Computed values

compound  symmetry  case  functional  result
Fe1 I1 Y1  P6_3/mmc, No. 194  compare: elements  PBEsol  volume calculated with the PBEsol functional 25.75 Å3/atom; PBEsol formation energy -0.720 eV/atom; largest magnetic moment on any atom in GGA-PBEsol 1.27 μ_B
Cl3 Rh1 Te6  R-3c, No. 167  gap: HSE06, wavelength: 589, thickness: 500  r²SCAN+rVV10 with independent particles and HSE06's gap  IPA optical dielectric constant 10.57